open-framework Si (Si24) [Cmcm], Re substituting for Si (site 2 of 3), 1 in 36; DFT (LDA); computed widest DOS gap near the Fermi level E$_F$: 0.467 eV; computed highest occupied to lowest unoccupied eigenvalue gap: 0.000 eV [expt.: undoped Si (Si24, Cmcm): band gap 1.35 eV (quasi-direct)]
ScAsO3 [R3m], Si substituting for As, 1 in 7; DFT-PBEsol; computed widest DOS gap near the Fermi level E$_F$: 1.551 eV; computed highest occupied to lowest unoccupied eigenvalue gap: 1.551 eV
trigonal BaFeO$_6$I [P312, #149]; rMS-RPBEl (remark: not the ground state; doubtful); computed widest DOS gap near the Fermi level E$_F$: 0.745 eV
orthorhombic Ag$_3$AsS$_4$ (silver tetrathioarsenate) [Pmn2$_1$, #31]; RS-DDH (remark: doubtful); computed widest DOS gap near the Fermi level E$_F$: 1.488 eV
tetragonal Sr$_4$PbS$_5$ [I4/mmm, #139]; DFT (LDA); computed widest DOS gap near the Fermi level E$_F$: 1.390 eV; computed highest occupied to lowest unoccupied eigenvalue gap: 1.390 eV
monoclinic Ga$_2$TeS [Cm, #8]; HSE06+D3(BJ); computed widest DOS gap near the Fermi level E$_F$: 1.877 eV; computed highest occupied to lowest unoccupied eigenvalue gap: 1.877 eV
monoclinic Sn$_2$Ge$_3$Si$_7$ [Pm, #6], P$_\text{Ge}$ defect (site 2 of 3), 1 in 6; hybrid DFT (HSE06); computed widest DOS gap near the Fermi level E$_F$: 0.581 eV; computed highest occupied to lowest unoccupied eigenvalue gap: 0.000 eV
orthorhombic Sr$_4$TiCoO$_8$ [Cmmm, #65], neutral Vac$_\text{Sr}$ defect (site 2 of 2), 28-atom cell; SOGGA; computed widest DOS gap near the Fermi level E$_F$: 0.348 eV; computed highest occupied to lowest unoccupied eigenvalue gap: 0.000 eV